Computed values

Ca4Ni6O13 (Fmm2)
functional: PBE+U
largest local magnetic moment (spin contribution): 2.070 μB

K2WAgI6 (Fm-3m)
functional: PBEsol
ΔHf: -0.6 eV/atom